formula, system, functional, remark, initial-state chemical shift of the In 1s binding energy from its mean in the defect-free film [eV], initial-state In 1s core-level shift (CLS) from the same atom's binding energy in the pristine structure [eV]
amorphous InGaZnO4, "In atom (bonded to 5 O; 3.50 Å from the defect) at interstitial H (charge -1; as a hydroxyl; nearest metals Ga at 2.4 Å, Ga at 2.6 Å, Zn at 2.9 Å, In at 2.9 Å and Zn at 3.0 Å)", DFT-r2SCAN, "not checked against measurements; a learned potential made the glass; it may ionize in a larger cell; metals trap two of the electrons, and in HSE06 such forms are almost never as stable as charge +1; includes a lasting rearrangement of the glass; without the cell's charged background, about 0.2 eV higher per unit of positive charge; with the core hole its sign may differ", -0.36, -0.23
amorphous In2O3, "In atom (bonded to 5 O; 3.68 Å from the defect) at interstitial H (charge +1; as a hydroxyl; nearest metals In at 2.7 Å, In at 2.8 Å, In at 3.1 Å, In at 3.2 Å and In at 3.2 Å)", DFT-r2SCAN, "not checked against measurements; a learned potential made the glass; includes a lasting rearrangement of the glass; without the cell's charged background, about 0.2 eV higher per unit of positive charge; with the core hole its sign may differ", 0.22, -0.03